Computed values

La2Au6In (P-3m1, no. 164) was studied in r2SCAN, where its In 5s PDOS per atom integrated over occupied states equals 1.3, its In 5s-band center vs. EF (occupied states) equals -6.05 eV, its In 5p PDOS per atom integrated over occupied states equals 2.4 and its In 5p-band center vs. EF (occupied states) equals -3.06 eV.
PbBi2CdO6 (R3, no. 146) was studied in r2SCAN, where its ab-plane effective electron mass equals 4.7 m_0 and its electron effective mass along c equals 1.4 m_0.
Within r2SCAN, V4GaGeC2 (P-6m2) is found to have a B0 of 195 GPa.
Li5SbS3I2 (Pnnm, no. 58) was studied in r2SCAN, where its electron effective mass along c equals 0.39 m_0, its effective electron mass in the a direction equals 0.68 m_0 and its me*[010] equals 1.5 m_0.